Computed values

Compound	Space group	System	Theory	Remark	Energy of formation [eV/atom]
cubic Ba2ScAuS6	Fm-3m, no. 225	-	MACE-MPA-0 (machine-learned potential)	-	-1.06
monoclinic Fe4Co4SiGe3	Cc, no. 9	-	PBEsol	-	-0.24
orthorhombic MgCd2Te3	C222, no. 21	C222 chemical order, 27% hetero-pairs	PBEsol	-	-0.45
monoclinic Ni5Si	C2/m, no. 12	-	SevenNet-l3i5 (machine-learned potential)	-	-0.29
Ni3Pt5Si4	I-42m	I-42m order with 58% unlike pairs	LDA	doubtful: it includes the strain energy of another functional's geometry	-0.62
orthorhombic SrCaNb2O6	Pmn2_1, no. 31	-	PBEsol	-	-2.95
cubic Pb2HfSnO6	Fm-3m, no. 225	-	PBEsol	-	-2.00
orthorhombic TiTaPt2AlCu3	Pmm2, no. 25	-	OFR2	doubtful: it includes the strain energy of another functional's geometry	-0.37